amorphous InGaZnO4 (cooled at 3 K/ps), H atom (neighbours Zn at 1.54 Å (which has 3 O); nearest O at 2.39 and 2.63 Å) at interstitial H (charge -1; as H on metal; nearest metals Zn at 1.5 Å, Ga at 2.5 Å, Ga at 2.7 Å, In at 2.9 Å and Ga at 3.0 Å) / HSE06 on r²SCAN geometries (remark: such values missed their lab check, which had only other elements; a learned potential made the glass; usually not the lowest form at this charge; includes a lasting rearrangement of the glass) / quadrupole coupling C_Q of ²H 0.077 MHz / field-gradient asymmetry η 0.07